First-principles data

Compound	Symmetry	Theory	ΔE_f [eV per atom]	experiment
ThNiAl2	Pmma	GGA-PBEsol	-0.55	-
Ca3Fe2O5I2	I4/mmm	r²SCAN	-2.25	-
Ni2GaOF5	Pmn21	r2SCAN+U	-2.37	-
lithium monoboride	Pn-3m	r²SCAN	-0.03	-
Cr(AsF6)F2	C2/c	r2SCAN+U+rVV10	-2.51	-
LiMnSb	F-43m	r2SCAN+rVV10	-0.43	-
Sr2ScOsO6	I4/m	GGA-PBE	-2.50	-
NiInCl3	Pm-3m	r2SCAN+U+rVV10	-0.95	-
Fe5Co2Si	Fm-3m	r²SCAN	-0.20	-
CdClF	P31m	r²SCAN	-1.85	-
Be6Nb2VN9	Cm	r²SCAN	-1.08	-
CrTiO3	P2/m	r2SCAN+U	-2.71	-
Na4Ra2SnAs4	P61	r2SCAN+rVV10	-0.74	-
YRh2Pb	Fm-3m	r²SCAN	-0.60	-
ThZnSbN	P4/nmm	r²SCAN	-1.18	-
beta-zirconium diiodide	-	r2SCAN+D3	-1.04	ZrI2 (phase not stated): formation enthalpy = -259 kJ/mol (298 K)